compound, space group, case, functional, remark, result
CuAl2, I4/mcm, "isolated 3.11 nm thick (110) slab, atomic layers: 29, termination: Al on both faces, as-cut spacing to next Al layer: 1.35 Å, adsorbate: ordered O on top face, coverage: 4.9 atoms/nm², temperature: 300 K, transport direction: [001], projection: atomic spheres", r²SCAN, -, relative contribution of atomic layer 24 from the top (aluminum) to the ballistic conductance 1.6 %; relative contribution of atomic layer 25 from the top (aluminum) to the ballistic conductance 3.1 %; relative contribution of atomic layer 26 from the top (aluminum) to the ballistic conductance 1.4 %; relative contribution of atomic layer 27 from the top (copper) to the ballistic conductance 7.5 %; relative contribution of atomic layer 28 from the top (aluminum) to the ballistic conductance 1.3 %; relative contribution of atomic layer 29 from the top (aluminum) to the ballistic conductance 3.2 %
monoclinic ZrO2(010) between TiN(001) electrodes with 5.5 more O per nm², -, O atom (bonded to 1 Mg at 2.06 Å and 3 Zr at 2.10 to 2.30 Å; bonded to the added Mg; 4.4 Å into the monoclinic ZrO2(010) from the electrode's outer plane) at Mg on Zr's site (3.2 Å into the monoclinic ZrO2(010) from the electrode's outer plane) in a stack, LAK ΔSCF on r²SCAN geometries, atoms' shifts narrowly missed their lab check; one small model of the interface; includes a wider rearrangement of the stack; the oxide's binding energies are probably too high, Fermi-level-referenced O 1s binding energy (calibrated with one measured line) 530.64 eV
formation of [MnI(H2O)5]⁺ from [Mn(H2O)6]²⁺ and I⁻ in water with loss of H2O, -, -, r²SCAN-D4/SMD//B3LYP-D4 with no outer waters, the same calculation in ωB97M-V/SMD missed its lab check; the method's mean absolute error on like measurements is 10.1 log units, log10 of the stability constant at 25 °C 4.1
"fluorinated β-Ga2O3(010), θ(F) = 11.6 nm⁻²", -, "ligand transfer F* + SiCl2(CH3)2 → Cl* + SiFCl(CH3)2, which hands Cl to a top Ga atom (originally bonded to 3 F and 2 O), lateral cell area of 1.37 nm²", ωB97M-V//r²SCAN+rVV10, "not checked against measurements; the surface is metastable, as it has a lower form", "ΔE_ads before reaction (negative if bound) -0.94 eV; ΔE_rxn (separated reactants → adsorbed products, before desorption) -1.22 eV"